Calculated properties

Crystal & Space group & Case & Functional & Remark & Highest zone-center phonon frequency [cm⁻¹] \\
\hline
trigonal Hg3Zn3S5Se & P3m1 & - & Stillinger-Weber (force field) & without LO-TO splitting & 447 \\
tetragonal Pt2GaSi & P4/mmm & - & PBEsol & without LO-TO splitting & 291 \\
rhombohedral Y2SH4 & R-3m & - & MACE-MPA-0 (machine-learned potential) & without LO-TO splitting & 1181 \\
monoclinic Ga3Al2Bi3Sb2 & C2 & +1.6% biaxial strain in the (001) plane & r2SCAN & without LO-TO splitting & 289 \\
cubic SrCu5 & F-43m & on the lattice of SrAu5 & HSE06 & without LO-TO splitting & 117 \\
Zr2InN & P63/mmc & +1.5% biaxial strain in the (0001) plane & r2SCAN & without LO-TO splitting & 486 \\
tetragonal Cu3MoAs2 & P-4m2 & - & HSE06 & without LO-TO splitting & 266 \\
Al4AsSb3 & Amm2 & at 1 GPa & PBEsol & without LO-TO splitting & 354 \\
tetragonal OsO4 & I-42m & - & r2SCAN+D3(BJ) & without LO-TO splitting & 1025 \\
rhombohedral CdZn3Se4 & R3m & - & r2SCAN & without LO-TO splitting & 236 \\
rhombohedral Ta5Mo2 & R-3m & - & PET-OMAD-S (machine-learned potential) & without LO-TO splitting & 220 \\
rhombohedral LuWN3 & R3c & - & r2SCAN & without LO-TO splitting & 970 \\
triclinic InBr2Cl & P1 & - & r2SCAN+D3(BJ) & without LO-TO splitting & 258 \\
tetragonal SrGaInS4 & P4/nbm & - & r2SCAN & without LO-TO splitting & 379 \\
hexagonal PtSn & - & -0.75% biaxial strain in the (0001) plane & r2SCAN & without LO-TO splitting & 186 \\
orthorhombic Ba2HfTiRh2As4 & C222 & on the lattice of Ba2HfTiRh2P4 & r2SCAN & without LO-TO splitting & 310 \\
trigonal Ga2PAs & P3m1 & - & GFN1-xTB (tight binding) & without LO-TO splitting & 333 \\
rhombohedral WB2 & R-3m & - & HSE06 & without LO-TO splitting & 932 \\
orthorhombic NbCoMo4 & Cmmm & on the lattice of NbWMo4 & SevenNet-l3i5 (machine-learned potential) & without LO-TO splitting & 213 \\
LiMn3S4F2 & P-3m1 & +1% uniaxial strain along [11-20] & r2SCAN+rVV10 & without LO-TO splitting & 381 \\
tetragonal MoNi2Al & P4/mmm & +3% shear strain between [110] and [001] & PET-OMat-S (machine-learned potential) & without LO-TO splitting & 330 \\
monoclinic Zn2Sn2Bi3As & C2 & - & PBEsol & without LO-TO splitting & 229 \\
tetragonal BeZn2CdS4 & P-42m & - & r2SCAN & without LO-TO splitting & 471 \\
hexagonal KScTe2 & P63/mmc & - & HSEsol & without LO-TO splitting & 261 \\